| formula | system | method | remark | thermochemical threshold at 0 K [eV] |
|---|---|---|---|---|
| gas-phase dissociative ionization e⁻ + In(EtCp)Me2 → In(EtCp)Me⁺ + CH3 + 2 e⁻ | - | r2SCAN-D4//ωB97X-D3(BJ) | not checked against measurements | 8.07 |
| gas-phase dissociative electron attachment e⁻ + SnH2Ph → SnH2 + Ph⁻ | - | ωB97M-V//ωB97X-D3(BJ) | not checked against measurements | 1.04 |
| gas-phase dissociative ionization e⁻ + GeHEt3 → GeHEt2 + C2H5⁺ + 2 e⁻ | - | PBE0-D3(BJ)//ωB97X-D3(BJ) | not checked against measurements | 11.27 |
| the gas-phase ion-pair formation e⁻ + W(tBu)F5 → W(tBu)F4⁺ + F⁻ + e⁻ | - | ωB97M-V//ωB97X-D3(BJ) | not checked against measurements | 8.77 |
| the gas-phase ion-pair formation e⁻ + C2F5CH=CH2 → C2F5⁻ + C2H3⁺ + e⁻ | parent molecule: 3,3,4,4,4-pentafluoro-1-butene | ωB97M-V//ωB97X-D3(BJ) | not checked against measurements | 11.09 |
| gas-phase dissociative electron attachment e⁻ + Mo(NtBu)(NMe2) → Mo(NtBu)⁻ + NMe2 | - | B2GP-PLYP-D3(BJ)//ωB97X-D3(BJ) | not checked against measurements; spin-contaminated | 3.05 |
| gas-phase reaction of Ru(OAc) with a free electron to produce Ru and the OAc⁻ anion | - | B2GP-PLYP-D3(BJ)//ωB97X-D3(BJ) | not checked against measurements; an atom's spin-orbit lowering may be too small | 0.45 |
| reaction CH₃CHFCH₃(g) + e⁻ → CH₃CHFCH₂⁺(g, rearranged) + H⁻(g) + e⁻ | parent molecule: 2-fluoropropane | ωB97M-V//ωB97X-D3(BJ) | not checked against measurements | 10.33 |
| gas-phase dissociative electron attachment e⁻ + Ru(EtCp)Me(CO)2 → RuMe(CO)2 + EtCp⁻ | - | B2GP-PLYP-D3(BJ)//ωB97X-D3(BJ) | not checked against measurements | 2.93 |
| gas-phase ion-pair formation e⁻ + SnMeCl → SnCl⁺ + CH3⁻ + e⁻ | - | CCSD(T)//ωB97X-D3(BJ) | not checked against measurements | 9.48 |
| the gas-phase dissociative ionization e⁻ + Rh(C4H6) → Rh⁺ + 1,3-C4H6 + 2 e⁻ | ligand: butadiene | ωB97M-V//ωB97X-D3(BJ) | not checked against measurements; unsure, as CCSD(T) disagrees; an atom's spin-orbit lowering may be too small | 9.20 |
| the gas-phase dissociative electron attachment e⁻ + InH2(tBu) → InH2 + tBu⁻ | - | r2SCAN-D4//ωB97X-D3(BJ) | not checked against measurements | 2.11 |
| the gas-phase dissociative electron attachment e⁻ + Ga(MeCp) → Ga⁻ + MeCp | - | CCSD(T)//ωB97X-D3(BJ) | not checked against measurements; an atom's spin-orbit lowering may be too small | 3.33 |
| gas-phase dissociative electron attachment e⁻ + SiH3(OSiMe3) → SiH2(OSiMe3) + H⁻ | - | CCSD(T)//ωB97X-D3(BJ) | not checked against measurements | 3.23 |
| gas-phase EI fragmentation pathway AgCl(CO) + e⁻ → Ag(CO) + Cl⁺ + 2e⁻ | - | B2GP-PLYP-D3(BJ)//ωB97X-D3(BJ) | not checked against measurements | 17.08 |
| the gas-phase dissociative electron attachment e⁻ + AlCl(NH3) → AlCl⁻ + NH3 | - | PBE0-D3(BJ)//ωB97X-D3(BJ) | not checked against measurements | 0.23 |
| dissociative electron attachment to gas-phase NiF(OH) forming OH⁻ and NiF | - | CCSD(T)//ωB97X-D3(BJ) | not checked against measurements | 2.45 |
| gas-phase dissociative ionization e⁻ + PH2(SMe) → PH(SMe) + H⁺ + 2 e⁻ | - | B2GP-PLYP-D3(BJ)//ωB97X-D3(BJ) | not checked against measurements | 16.62 |
| the gas-phase dissociative electron attachment e⁻ + WCl2 → WCl + Cl⁻ | - | B2GP-PLYP-D3(BJ)//ωB97X-D3(BJ) | not checked against measurements; a ground state's spin is unsure | 1.08 |
| the gas-phase dissociative ionization e⁻ + ScCl2(NEtMe) → ScCl(NEtMe) + Cl⁺ + 2 e⁻ | - | ωB97M-V//ωB97X-D3(BJ) | not checked against measurements | 18.30 |
| polar dissociation of an isolated AlH₂(OH₂) molecule to AlH₂⁻ and H₂O⁺ by electron impact | - | PBE0-D3(BJ)//ωB97X-D3(BJ) | not checked against measurements | 12.04 |
| gas-phase dissociative ionization e⁻ + RuEt(CO)2 → Ru(CO)2⁺ + C2H5 + 2 e⁻ | - | CCSD(T)//ωB97X-D3(BJ) | not checked against measurements | 10.12 |
| Fe⁺ + S⁻ ion-pair channel in gas-phase electron–FeS collisions | - | r2SCAN-D4//ωB97X-D3(BJ) | not checked against measurements; a ground state's spin is unsure | 9.52 |
| TaOI⁻ + O dissociation channel of electron attachment to an isolated TaO₂I molecule | - | B2GP-PLYP-D3(BJ)//ωB97X-D3(BJ) | not checked against measurements | 5.27 |